Compound & Space group & Case & Functional & Computed bandgap [eV] \\
\hline
Sr2Pd2SbAs & #12 & - & vdW-DF2 & 0.0 \\
InGa2P2Sb & #44 & -2.25% axial strain along [010] at fixed cross-section & DD-PBE0 & 0.7 \\